| Formula | System | Functional | Remark | Result |
|---|---|---|---|---|
| amorphous In-Ga-Zn oxide (In:Ga:Zn = 2:1:3) | Zn atom (bonded to 5 O at 2.03 to 2.19 Å), defect-free, quenched sample 6 | r2SCAN with semicore states | such values missed their lab check; a learned potential made the glass | ⁶⁷Zn quadrupole coupling C_Q (eQV_zz/h) 18.1 MHz |
| amorphous Ga-Zn-O with Ga:Zn = 1:2 | Zn atom (bonded to 4 O at 1.91 to 2.20 Å), defect-free, quenched sample 3 | r2SCAN with semicore states | such values missed their lab check; a learned potential made the glass | ⁶⁷Zn quadrupole coupling C_Q (eQV_zz/h) 21.1 MHz |
| amorphous In-Ga-Zn oxide (In:Ga:Zn = 1:3:2) | Zn atom (bonded to 4 O; 3.18 Å from the defect) at an O vacancy with one H 2.1 Å away (charge -1; as H on metal; the missing O was bonded to 1 In, 1 Ga and 1 Zn; the metals nearest to the vacant site are Zn at 1.5 Å, Ga at 1.6 Å, In at 2.4 Å, Ga at 3.1 Å and Zn at 3.3 Å) | LAK on r2SCAN geometries | such values missed their lab check; a learned potential made the glass; the structure isn't a minimum in HSE06; metals trap two of the electrons, and in HSE06 such forms are almost never as stable as charge +1 | ⁶⁷Zn quadrupole coupling C_Q (eQV_zz/h) 20.3 MHz |
| amorphous In-Ga-Zn oxide (In:Ga:Zn = 1:3:6) | Zn atom (bonded to 4 O; 3.32 Å from the defect) at an O vacancy with one H 3.7 Å away (charge -1; as H on metal; the missing O was bonded to 1 Ga and 3 Zn; the metals nearest to the vacant site are Ga at 1.3 Å, Ga at 1.7 Å, Zn at 2.3 Å, Zn at 3.3 Å and Zn at 3.4 Å) | LAK on r2SCAN geometries | such values missed their lab check; a learned potential made the glass; metals trap two of the electrons, and in HSE06 such forms are almost never as stable as charge +1 | ⁶⁷Zn quadrupole coupling C_Q (eQV_zz/h) 10.9 MHz |
| amorphous In-Zn-O with In:Zn = 1:5 | Zn atom (bonded to 3 O; to 4 O without the defect; 1.71 Å from the defect) at an O vacancy with one H 2.7 Å away (charge -1; as H on metal; the missing O was bonded to 4 Zn; the metals nearest to the vacant site are Zn at 1.6 Å, Zn at 1.7 Å, Zn at 1.7 Å, Zn at 2.8 Å and Zn at 3.1 Å) | HSE06 on r2SCAN geometries | such values missed their lab check; a learned potential made the glass; metals trap two of the electrons, and in HSE06 such forms are almost never as stable as charge +1 | ⁶⁷Zn quadrupole coupling C_Q (eQV_zz/h) 16.7 MHz |
| amorphous InGaZnO4 quenched at 3 K/ps | Zn atom (bonded to 5 O; 3.71 Å from the defect) at an O vacancy (charge +2; the missing O was bonded to 2 In, 1 Ga and 1 Zn; nearest metals Zn at 2.3 Å, Ga at 2.3 Å, In at 2.4 Å, In at 2.4 Å and Zn at 3.7 Å) | LAK on r2SCAN geometries | such values missed their lab check; a learned potential made the glass | ⁶⁷Zn quadrupole coupling C_Q (eQV_zz/h) -14.9 MHz |
| In-Ga-Zn oxide (amorphous, 1:4:1 metal atomic ratio) | Zn atom (bonded to 5 O; 3.54 Å from the defect) at interstitial H (charge +1; as a hydroxyl; nearest metals Ga at 2.3 Å, Zn at 2.3 Å, Ga at 2.4 Å, Ga at 2.5 Å and In at 2.8 Å) | LAK on r2SCAN geometries | such values missed their lab check; a learned potential made the glass | ⁶⁷Zn quadrupole coupling C_Q (eQV_zz/h) -23.4 MHz |
| amorphous Ga-Zn-O with Ga:Zn = 1:5 | Zn atom (bonded to 5 O; 3.03 Å from the defect) at an O vacancy (charge +2; the missing O was bonded to 4 Zn; nearest metals Zn at 1.9 Å, Zn at 2.0 Å, Zn at 2.3 Å, Zn at 2.4 Å and Ga at 2.9 Å) | LAK on r2SCAN geometries | such values missed their lab check; a learned potential made the glass | ⁶⁷Zn quadrupole coupling C_Q (eQV_zz/h) -20.1 MHz |
| amorphous In-Zn oxide (In:Zn = 1:1) | Zn atom (bonded to 4 O; 3.94 Å from the defect) at an O vacancy holding one H (charge +1; as H on metal; the missing O was bonded to 1 In and 3 Zn; nearest metals In at 1.8 Å, Zn at 2.1 Å, Zn at 2.3 Å, Zn at 3.1 Å and Zn at 3.3 Å) | r²SCAN | such values missed their lab check; a learned potential made the glass; includes a lasting rearrangement of the glass; the sign means little, as η is near 1 | ⁶⁷Zn quadrupole coupling C_Q (eQV_zz/h) 17.0 MHz; asymmetry ηQ of the quadrupole coupling tensor 0.91 |
| amorphous In-Ga-Zn oxide (In:Ga:Zn = 2:1:2) | Zn atom (bonded to 4 O; to 5 O without the defect; 2.03 Å from the defect) at an O vacancy (charge +2; the missing O was bonded to 2 In, 1 Ga and 1 Zn; nearest metals Zn at 2.0 Å, Ga at 2.5 Å, In at 2.6 Å, In at 2.7 Å and Ga at 2.8 Å) | LAK on r2SCAN geometries | such values missed their lab check; a learned potential made the glass; the sign means little, as η is near 1 | ⁶⁷Zn quadrupole coupling C_Q (eQV_zz/h) 21.6 MHz |
| In-Ga-Zn oxide (amorphous, 1:2:1 metal atomic ratio) | Zn atom (bonded to 4 O at 1.93 to 2.12 Å), defect-free, quenched sample 6 | r2SCAN with semicore states | such values missed their lab check; a learned potential made the glass | ⁶⁷Zn quadrupole coupling C_Q (eQV_zz/h) 43.0 MHz |
| amorphous In-Zn-O with In:Zn = 1:2 | Zn atom (neighbours O at 1.92, 1.94, 1.98 and 2.05 Å; nearest metal Zn at 2.96 Å; 3.49 Å from the defect) at interstitial H (charge +1; as a hydroxyl; nearest metals Zn at 2.5 Å, In at 2.6 Å, Zn at 2.6 Å, Zn at 2.6 Å and In at 3.0 Å) | HSE06 on r2SCAN geometries | such values missed their lab check; a learned potential made the glass; includes a lasting rearrangement of the glass | ⁶⁷Zn quadrupole coupling C_Q (eQV_zz/h) 23.6 MHz; asymmetry ηQ of the quadrupole coupling tensor 0.43 |
| In-Ga-Zn oxide (amorphous, 5:1:6 metal atomic ratio) | Zn atom (with a share of the trapped electrons; neighbours O at 1.99, 2.06 and 2.17 Å; nearest metal Zn at 2.43 Å; 1.6 Å from the defect) at an O vacancy with one H 2.4 Å away (charge -1; as H on metal; the missing O was bonded to 1 In and 2 Zn; the metals nearest to the vacant site are Zn at 1.5 Å, Zn at 1.6 Å, In at 2.4 Å, Zn at 2.8 Å and Zn at 2.9 Å) | LAK on r2SCAN geometries | such values missed their lab check; a learned potential made the glass; it may ionize in a larger cell; metals trap two of the electrons, and in HSE06 such forms are almost never as stable as charge +1 | ⁶⁷Zn quadrupole coupling C_Q (eQV_zz/h) -24.0 MHz; asymmetry ηQ of the quadrupole coupling tensor 0.57 |
| amorphous In-Zn-O with In:Zn = 2:1 | Zn atom (bonded to 4 O; 2.68 Å from the defect) at an O vacancy (charge 0; the missing O was bonded to 3 In and 1 Zn; nearest metals In at 1.6 Å, In at 2.1 Å, In at 2.4 Å, Zn at 2.7 Å and In at 3.7 Å) | r²SCAN | such values missed their lab check; a learned potential made the glass; it may ionize in a larger cell | ⁶⁷Zn quadrupole coupling C_Q (eQV_zz/h) 35.4 MHz; asymmetry ηQ of the quadrupole coupling tensor 0.59 |
| In-Ga-Zn oxide (amorphous, 5:1:3 metal atomic ratio) | Zn atom (bonded to 5 O; to 4 O without the defect; 2.56 Å from the defect) at interstitial H (charge +1; as a hydroxyl; nearest metals Zn at 2.6 Å, In at 2.6 Å, In at 2.7 Å, In at 2.7 Å and In at 2.8 Å) | r²SCAN | such values missed their lab check; a learned potential made the glass | ⁶⁷Zn quadrupole coupling C_Q (eQV_zz/h) 29.2 MHz; asymmetry ηQ of the quadrupole coupling tensor 0.43 |
| amorphous Ga-Zn-O with Ga:Zn = 1:1 | Zn atom (bonded to 4 O at 1.87 to 2.21 Å), defect-free, quenched sample 7 | r2SCAN with semicore states | such values missed their lab check; a learned potential made the glass | ⁶⁷Zn quadrupole coupling C_Q (eQV_zz/h) 34.4 MHz |
| amorphous In-Zn oxide (In:Zn = 1:3) | Zn atom (bonded to 4 O; 2.93 Å from the defect) at an O vacancy (charge +2; the missing O was bonded to 2 In and 2 Zn; nearest metals Zn at 2.3 Å, Zn at 2.4 Å, In at 2.5 Å, In at 2.6 Å and Zn at 2.9 Å) | HSE06 on r2SCAN geometries | such values missed their lab check; a learned potential made the glass; the sign means little, as η is near 1 | ⁶⁷Zn quadrupole coupling C_Q (eQV_zz/h) -20.4 MHz |
| amorphous Ga-Zn-O with Ga:Zn = 2:1 | Zn atom (bonded to 4 O at 1.93 to 2.02 Å), defect-free, quenched sample 3 | r2SCAN with semicore states | such values missed their lab check; a learned potential made the glass | ⁶⁷Zn quadrupole coupling C_Q (eQV_zz/h) 24.9 MHz |
| In-Ga-Zn oxide (amorphous, 1:1:2 metal atomic ratio) | Zn atom (bonded to 5 O; 3.37 Å from the defect) at an O vacancy (charge +2; the missing O was bonded to 2 In, 1 Ga and 1 Zn; nearest metals In at 2.3 Å, Zn at 2.5 Å, Ga at 2.8 Å, In at 2.8 Å and Ga at 3.0 Å) | LAK on r2SCAN geometries | such values missed their lab check; a learned potential made the glass; the sign means little, as η is near 1 | ⁶⁷Zn quadrupole coupling C_Q (eQV_zz/h) 17.0 MHz |
| amorphous In-Ga-Zn oxide (In:Ga:Zn = 3:1:1) | Zn atom (bonded to 4 O and 1 H; to 5 O without the defect; 1.79 Å from the defect) at an O vacancy holding one H (charge +1; as H on metal; the missing O was bonded to 2 In and 2 Zn; nearest metals Zn at 1.7 Å, Zn at 1.8 Å, In at 2.5 Å, In at 2.7 Å and Zn at 3.6 Å) | r²SCAN | such values missed their lab check; a learned potential made the glass | ⁶⁷Zn quadrupole coupling C_Q (eQV_zz/h) 18.4 MHz; asymmetry ηQ of the quadrupole coupling tensor 0.33 |
| In-Ga-Zn oxide (amorphous, 4:2:3 metal atomic ratio) | Zn atom (bonded to 5 O; to 4 O without the defect; 2.70 Å from the defect) at interstitial H (charge -1; as H on metal; nearest metals Zn at 1.6 Å, In at 2.0 Å, Zn at 2.7 Å, Zn at 2.8 Å and Zn at 3.1 Å) | HSE06 on r2SCAN geometries | such values missed their lab check; a learned potential made the glass; usually not the lowest form at this charge; includes a lasting rearrangement of the glass | ⁶⁷Zn quadrupole coupling C_Q (eQV_zz/h) 20.0 MHz |
| In-Ga-Zn oxide (amorphous, 3:2:1 metal atomic ratio) | Zn atom (bonded to 4 O; 2.35 Å from the defect) at an O vacancy holding one H (charge -1; as H on metal; the missing O was bonded to 2 In, 1 Ga and 1 Zn; nearest metals Ga at 2.1 Å, In at 2.1 Å, Zn at 2.5 Å, In at 2.5 Å and In at 3.6 Å) | HSE06 on r2SCAN geometries | such values missed their lab check; a learned potential made the glass; metals trap two of the electrons, and in HSE06 such forms are almost never as stable as charge +1; includes a lasting rearrangement of the glass; the sign means little, as η is near 1 | ⁶⁷Zn quadrupole coupling C_Q (eQV_zz/h) -17.5 MHz |
| In-Ga-Zn oxide (amorphous, 2:3:1 metal atomic ratio) | Zn atom (bonded to 5 O at 1.96 to 2.24 Å), defect-free, quenched sample 7 | r2SCAN with semicore states | such values missed their lab check; a learned potential made the glass | ⁶⁷Zn quadrupole coupling C_Q (eQV_zz/h) 32.4 MHz |
| In-Ga-Zn oxide (amorphous, 2:1:1 metal atomic ratio) | Zn atom (bonded to 4 O; 2.65 Å from the defect) at an O vacancy with one H 3.1 Å away (charge -1; as H on metal; the missing O was bonded to 1 Ga and 2 Zn; the metals nearest to the vacant site are Zn at 1.6 Å, Ga at 1.6 Å, Zn at 2.2 Å, Zn at 2.6 Å and In at 3.3 Å) | LAK on r2SCAN geometries | such values missed their lab check; a learned potential made the glass; the structure isn't a minimum in HSE06; it may ionize in a larger cell; metals trap two of the electrons, and in HSE06 such forms are almost never as stable as charge +1 | ⁶⁷Zn quadrupole coupling C_Q (eQV_zz/h) 40.6 MHz |
| In-Ga-Zn oxide (amorphous, 1:1:4 metal atomic ratio) | Zn atom (bonded to 4 O; 2.51 Å from the defect) at an O vacancy with one H 4.2 Å away (charge -1; as H on metal; the missing O was bonded to 4 Zn; the metals nearest to the vacant site are Zn at 1.5 Å, Zn at 1.7 Å, In at 2.1 Å, Zn at 2.7 Å and Zn at 3.3 Å) | r²SCAN | such values missed their lab check; a learned potential made the glass; it may ionize in a larger cell; metals trap two of the electrons, and in HSE06 such forms are almost never as stable as charge +1 | ⁶⁷Zn quadrupole coupling C_Q (eQV_zz/h) 21.8 MHz; asymmetry ηQ of the quadrupole coupling tensor 0.84 |
| amorphous In-Zn-O with In:Zn = 5:1 | Zn atom (neighbours O at 1.95, 2.05, 2.05 and 2.19 Å; H at 1.89 Å; nearest metal In at 3.06 Å; 1.89 Å from the defect) at an O vacancy holding one H (charge +1; as H on metal; the missing O was bonded to 3 In and 1 Zn; nearest metals In at 1.8 Å, In at 2.0 Å, Zn at 2.2 Å, In at 2.4 Å and In at 3.4 Å) | LAK on r2SCAN geometries | such values missed their lab check; a learned potential made the glass; includes a lasting rearrangement of the glass | ⁶⁷Zn quadrupole coupling C_Q (eQV_zz/h) 15.4 MHz; asymmetry ηQ of the quadrupole coupling tensor 0.80 |